Calculated properties

PBEsol run on Cr5Si (#65) finished: density = 7.15 g/cm³, energy above competing phases = 69 meV/atom, states at Fermi level = 0.41 per eV per atom